{"compound": "NiCr2Se2S2", "space_group": "C2/m, monoclinic", "method": "r²SCAN", "average electron effective mass [mₑ]": 1.31}
{"compound": "AgHgGaSe3", "space_group": "C2221", "method": "r²SCAN+rVV10", "average electron effective mass [mₑ]": 0.14}
{"compound": "6R-lead iodide", "method": "r²SCAN+rVV10", "average electron effective mass [mₑ]": 0.40}
{"compound": "AlGeTe", "space_group": "R-3m, rhombohedral", "method": "r²SCAN+D4", "average electron effective mass [mₑ]": 0.10}